DFT results

GGA-PBEsol gives CaAu4Cd2 (I4/mmm) a formation energy per atom of -0.44 eV per atom.